{"compound": "LiPd6Pb intermetallic", "space_group": "P63/mmc, hexagonal", "system": "(0001) surface", "method": "the study of adsorption in BEEF-vdW (on RPBE's structures)", "standard deviation of the carbon adsorption energy over the BEEF-vdW ensemble [eV]": 0.41, "BEEF-vdW uncertainty in the adsorption energy of CH3 [eV]": 0.19, "BEEF-vdW error estimate for the adsorption energy of C relative to that of CH3 [eV]": 0.40}